- oxygen vacancy (V_O) in amorphous indium magnesium zinc oxide with In:Mg:Zn = 3:1:2, E$_{F}$ = E$_{C}$, 11 sampled sites capable of trapping electrons: HISS (remark: a learned potential made the glass; not checked against measurements) share of sites whose stable charge is +2 73 %, share of sites whose stable charge is 0 27 %
- oxygen vacancy in amorphous In–Ge–O (In:Ge = 5:1), E$_{F}$ = E$_{C}$, 21 sampled sites capable of trapping electrons: HSE06 (relaxed in HSE06) (remark: a learned potential made the glass; not checked against measurements) share of sites whose stable charge is +2 86 %, share of sites whose stable charge is 0 14 %